Task: estimate the r2SCAN+SOC result for a neutral Ba vacancy (site 1 of 3) in Ba5Ga2Sb (space group Fmmm) (32-atom cell, from the pure elements) (remark: doubtful: it includes the strain energy of another functional's geometry).
Answer: formation enthalpy 0.61 eV

Q: What does PBEsol give for neutral sulfur on the tellurium site (S$_{Te}$) (site 1 of 7) in W$_{4}$STe$_{7}$ (space group P3m1) (36-atom cell, from the pure elements) (remark: doubtful: it includes the strain energy of another functional's geometry)?
A: The formation enthalpy is -1.43 eV.

Task: estimate the HSE06 result for a neutral Ga-on-Sb antisite (site 6 of 6) in Ga5Al3As2Sb6 (space group Pm) (32-atom cell, from the pure elements) (remark: doubtful).
Answer: formation enthalpy 1.71 eV

Q: What does r2SCAN give for a neutral In vacancy (site 2 of 4) in In4GaAs3Sb2 (space group Cm) (30-atom cell, from the pure elements) (remark: doubtful)?
A: The formation enthalpy is 3.14 eV.

Task: estimate the r2SCAN result for a neutral antimony vacancy (V$_{Sb}$) (site 3 of 4) in In$_{3}$Ga$_{4}$Sb$_{7}$ (space group I$\bar{4}$m2) (28-atom cell, from the pure elements).
Answer: formation enthalpy 3.30 eV

Task: estimate the MACE-MPA-0 (machine-learned potential) result for the Cl_i⁰ defect in RbNiInCl6 (space group P312) (27-atom cell, μi = μi(pure element)).
Answer: formation enthalpy 0.21 eV

Q: What does PET-OMAD-S (machine-learned potential) give for a neutral Pd-on-Zn antisite in VPd2Zn (space group P4/mmm) (32-atom cell, from the pure elements)?
A: The formation enthalpy is 0.41 eV.

Q: What does SevenNet-0 (machine-learned potential) give for neutral palladium on the yttrium site (Pd$_{Y}$) in YPdGa$_{2}$ (space group Cmcm) (32-atom cell, from the pure elements)?
A: The formation enthalpy is 1.58 eV.

Task: estimate the PBEsol result for a neutral germanium vacancy (V$_{Ge}$) (5-fold site) in La$_{2}$Zn$_{4}$SnGe$_{3}$ (space group P$\bar{4}$m2) (30-atom cell, from the pure elements).
Answer: formation enthalpy 0.02 eV

Task: estimate the PBEsol result for a neutral N vacancy (4-fold site) in Al3NP2 (space group P3m1) (36-atom cell, from the pure elements) (remark: doubtful).
Answer: formation enthalpy 3.11 eV

Task: estimate the r2SCAN result for a neutral bismuth vacancy (V$_{Bi}$) (site 3 of 3) in Ba$_{5}$Bi$_{3}$O (space group Fmmm) (36-atom cell, from the pure elements).
Answer: formation enthalpy 1.95 eV

Q: What does PBEsol give for neutral antimony on the palladium site (Sb$_{Pd}$) (4-fold site) in Ca$_{2}$TiPd$_{3}$Sb$_{4}$ (space group P$\bar{4}$m2) (30-atom cell, from the pure elements)?
A: The formation enthalpy is 2.00 eV.

Task: estimate the rVV10 result for a neutral Mn vacancy in Mn2GeI6 (space group P-31m) (27-atom cell, from the pure elements) (remark: not the ground state).
Answer: formation enthalpy 1.26 eV

Q: What does SevenNet-l3i5 (machine-learned potential) give for a neutral indium vacancy (V$_{In}$) in AgAu$_{2}$InSb$_{2}$ (space group P$\bar{4}$m2) (24-atom cell, from the pure elements)?
A: The formation enthalpy is 0.30 eV.

Q: What does PBEsol give for neutral bismuth on the zirconium site (Bi$_{Zr}$) in ZrPd$_{6}$Bi (space group P4/mmm) (32-atom cell, from the pure elements)?
A: The formation enthalpy is 2.71 eV.

Q: What does AM05 give for a neutral La-on-Pt antisite in CaLaPt2Ni6B2 (space group P6/mmm) (36-atom cell, from the pure elements) (remark: doubtful: it includes the strain energy of another functional's geometry)?
A: The formation enthalpy is 0.64 eV.

Task: estimate the PBEsol result for the neutral helium interstitial (He$_{i}$) in Cs$_{2}$MgPb (space group Cmcm) (32-atom cell, from the pure elements).
Answer: formation enthalpy 0.53 eV

Task: estimate the r2SCAN result for a neutral Te vacancy (site 1 of 3) in Hg6SeTe5 (space group P2) (24-atom cell, from the pure elements).
Answer: formation enthalpy 1.06 eV

Task: estimate the r2SCAN result for a neutral antimony vacancy (V$_{Sb}$) in a sheet of SbSe$_{2}$ (48-atom cell, Se-rich) (remark: doubtful).
Answer: formation enthalpy 1.41 eV

Q: What does HSE06 give for neutral gallium on the indium site (Ga$_{In}$) in ScInGa$_{2}$N$_{4}$ (space group R$\bar{3}$m) (32-atom cell, from the pure elements) (remark: doubtful: it includes the strain energy of another functional's geometry)?
A: The formation enthalpy is -0.63 eV.

Task: estimate the PBEsol result for a neutral Ni vacancy (site 2 of 5) in NbCrNi14 (space group P4/mmm) (32-atom cell, from the pure elements).
Answer: formation enthalpy 1.13 eV

Q: What does optB88-vdW give for a neutral gallium vacancy (V$_{Ga}$) in ZnGaBi (space group F$\bar{4}$3m) (24-atom cell, from the pure elements) (remark: doubtful)?
A: The formation enthalpy is 0.29 eV.

Q: What does mBEEF give for a neutral As vacancy (site 7 of 8) in In5Al3As8 (space group Cm) (32-atom cell, from the pure elements) (remark: doubtful: it includes the strain energy of another functional's geometry)?
A: The formation enthalpy is 2.94 eV.

Task: estimate the BEEF-vdW result for a neutral nitrogen vacancy (V$_{N}$) in CaMn$_{2}$NAs (space group Cmcm) (30-atom cell, from the pure elements) (remark: doubtful: it includes the strain energy of another functional's geometry).
Answer: formation enthalpy 2.89 eV

Q: What does SG4 give for neutral zinc on the phosphorus site (Zn$_{P}$) (5-fold site) in Ca$_{2}$Ir$_{4}$ZnP$_{3}$ (space group P$\bar{4}$m2) (30-atom cell, from the pure elements) (remark: doubtful: it includes the strain energy of another functional's geometry)?
A: The formation enthalpy is 1.45 eV.

Q: What does r2SCAN+D3(BJ)+SOC give for a neutral gold vacancy (V$_{Au}$) in Ca$_{3}$Au$_{2}$AgIn$_{3}$ (space group P31m) (27-atom cell, from the pure elements) (remark: doubtful: it includes the strain energy of another functional's geometry)?
A: The formation enthalpy is 1.84 eV.

Q: What does LDA give for a neutral Pd vacancy in PdZn5 (space group P-62m) (36-atom cell, Pd-rich) (remark: doubtful: it includes the strain energy of another functional's geometry)?
A: The formation enthalpy is 2.13 eV.

Task: estimate the LDA result for a neutral cobalt vacancy (V$_{Co}$) (4-fold site) in Co$_{5}$NiSe$_{8}$ (space group I$\bar{4}$m2) (28-atom cell, from the pure elements) (remark: doubtful: it includes the strain energy of another functional's geometry).
Answer: formation enthalpy 0.50 eV

Q: What does PBEsol give for a neutral Mg vacancy (next to 3 S and 1 Se) in Mg3Zn4S2Se5 (space group R3m) (42-atom cell, from the pure elements)?
A: The formation enthalpy is 5.77 eV.

Q: What does MS0 give for a neutral radium vacancy (V$_{Ra}$) in RaSrBr$_{4}$ (space group R$\bar{3}$m) (24-atom cell, from the pure elements) (remark: doubtful: it includes the strain energy of another functional's geometry)?
A: The formation enthalpy is 9.48 eV.

Q: What does SOGGA11 give for a neutral Fe-on-Rh antisite in Fe4RhPt (space group F-43m) (24-atom cell, from the pure elements) (remark: doubtful: it includes the strain energy of another functional's geometry)?
A: The formation enthalpy is 0.23 eV.

Q: What does PBEsol give for a neutral aluminum vacancy (V$_{Al}$) (site 3 of 4) in GaAl$_{7}$N$_{8}$ (space group Fmm2) (48-atom cell, from the pure elements)?
A: The formation enthalpy is 8.24 eV.